Calculated properties

Q: What does CAM-B3LYP give for GaAlN2 (R-3m) (at 6 GPa)?
A: The theoretical band-gap energy is 7.00 eV.

Q: What does PET-OMAD-S+D3(BJ) (machine-learned potential) give for hexagonal Al3PAs2 (P63mc, no. 186)?
A: The arithmetic mean of the Voigt and Reuss shear moduli is 37.27 GPa, the Young's modulus (Voigt–Reuss–Hill average) is 96.36 GPa, the single-crystal elastic constant C11 is 133.5 GPa, the single-crystal elastic constant C12 is 60.10 GPa, the single-crystal elastic constant C13 is 39.73 GPa and the single-crystal elastic constant C33 is 151.9 GPa.

Task: estimate the r2SCAN result for tetragonal NaAlGeO4 (I-4, no. 82) (remark: doubtful).
Answer: hole conductivity effective mass (directional harmonic mean) 3.196 m0

Q: What does r2SCAN give for hexagonal W4TaN5 (P-6m2, no. 187) (remark: doubtful)?
A: The electron-phonon resistivity at 300 K is 80.6 uOhm cm.

Q: What does PBEsol give for rhombohedral Hf2Mn3Ga (R-3m, no. 166) (+1% biaxial strain in the (0001) plane)?
A: The lowest optical phonon frequency at Γ (imaginary shown as negative) is 102.3 cm^-1.

Task: estimate the PBEsol result for L12 VRh3 (-2.4% uniaxial strain along [001]).
Answer: lowest optical phonon frequency at Γ (imaginary shown as negative) 132.4 cm^-1

Task: estimate the r2SCAN result for tetragonal Fr2LuAgI2Br4 (I4/mmm, no. 139) (remark: doubtful: the cell and its end members may not have kept one structure).
Answer: ΔH_mix relative to Fr2LuAgBr6 (Fm-3m) and Fr2LuAgI6 (Fm-3m) 6.584 meV/atom

Task: estimate the PBEsol result for monoclinic Y6Ge3Se2S (C2/m, no. 12) (+1.5% biaxial strain in the (001) plane, other dimensions held).
Answer: density of states within about 0.4 eV of the Fermi energy 0.284 states/eV per atom, total energy per atom referenced to zero strain 5.402 meV/atom and average in-plane stress (σxx + σyy)/2 (tensile > 0) 2.395 GPa

Q: What does r2SCAN give for monoclinic Ca2La2Ag2SeS5 (Cm, no. 8) (remark: without LO-TO splitting)?
A: The highest-frequency Γ mode without LO–TO splitting is 292 cm^-1.

Task: estimate the LDA result for tetragonal AgAlGeS4 (I-4, no. 82).
Answer: theoretical band-gap energy 2.03 eV

Q: What does LDA give for AlGeO3 (P-31m) (at 2.5 GPa)?
A: The theoretical band-gap energy is 3.53 eV.

Task: estimate the r2SCAN result for orthorhombic ZnCuGaAl (Cmme, no. 67).
Answer: electron-phonon resistivity at 300 K 6.9 uOhm cm

Q: What does MS2 give for orthorhombic Sr2CdSi (Amm2, no. 38)?
A: The heat of formation is -0.28 eV per atom.

Task: estimate the PBEsol+SOC result for rhombohedral Ca2Co3Au (R-3m, no. 166).
Answer: density of states within about 0.2 eV of the Fermi energy 0.844 states/eV per atom, maximum local spin moment 1.438 Bohr magnetons and largest orbital moment magnitude on any atom 0.101 Bohr magnetons

Q: What does PBEsol+DMFT give for hexagonal Hf2VC (P63/mmc, no. 194)?
A: The largest local d moment surviving at long times in the paramagnet is 1.736 Bohr magnetons, the largest instantaneous d-electron local moment is 2.559 Bohr magnetons and the quasiparticle mass enhancement is 2.413.

Q: What does MACE-MPA-0 (machine-learned potential) give for monoclinic AcLaTl2Se4 (P2/m, no. 10)?
A: The bulk modulus B is 34 GPa.